Simulation summary

With r2SCAN+rVV10, we obtain for the reaction AlCl3 → AlCl2* + Cl* at a full inhibitor layer of butanethiol (bound by BuSH → C4H9S* + ½ H2; 6.1 per nm²) on bare W(110) (1.48 nm² cell) (remark: not checked against measurements; the inhibitors move aside, over an unknown barrier; the top may be a constrained point on the way into the layer) a ΔETS (vs. separated reactants) of 2.37 eV. With HSE06-D3(BJ)//r2SCAN+rVV10, we obtain for the reaction O-H* + Hf(NMe2)4 → O-Hf(NMe2)3* + HNMe2 (Hf(NMe2)4 = tetrakis(dimethylamido)hafnium) at a full inhibitor layer of CF3C2H4SH (bound by CF3C2H4SH + OH* → C3H4SF3* + H2O; 3.3 per nm²) on amorphous HfO2 with 6.7 OH per nm² (1.19 nm² cell) (remark: not checked against measurements; an unconfirmed saddle; one patch of a glass that a learned potential made) a ΔETS (vs. separated reactants) of -0.08 eV, an ETS − EIS, with the adsorbed state as initial state (IS) of 0.73 eV and a transition-state destabilization by the inhibitor (positive if raised), inhibited minus uninhibited surface at their respective best sites of 1.97 eV. Calculations on the reaction Ru(EtCp)(dmpd) → C14H19Ru* + H* (by C-H scission; Ru(EtCp)(dmpd) = (2,4-dimethylpentadienyl)(ethylcyclopentadienyl)ruthenium) at a full inhibitor layer of aniline (bound by aniline → C6H6N* + ½ H2; 5.4 per nm²), less one molecule per cell, on pristine Cu(111) (1.48 nm² supercell) with r2SCAN+rVV10 (remark: not checked against measurements; a structure isn't fully relaxed; a surface atom is drawn up, over an unknown barrier; from a constrained structure, not a true saddle) yield a ΔETS (vs. separated reactants) of 2.80 eV, an ETS − EIS, with the adsorbed state as initial state (IS) of 3.41 eV and a transition-state destabilization by the inhibitor (positive if raised), inhibited minus uninhibited surface at their respective best sites of 2.88 eV. Calculations on the reaction [C6H6O3P]* + Ru(tmm)(CO)3 → [C6H6O3P]Ru(tmm)(CO)2* + CO (Ru(tmm)(CO)3 = tricarbonyl(trimethylenemethane)ruthenium) at a full inhibitor layer of phenylphosphonic acid (bound by PhPO3H2 → PC6H6O3* + ½ H2; 4.5 per nm²) on clean TiN(100) (1.78 nm² supercell) with rev-vdW-DF2//r2SCAN+rVV10 (remark: not checked against measurements; from a constrained structure, not a true saddle) yield a ΔETS (vs. separated reactants) of 5.49 eV.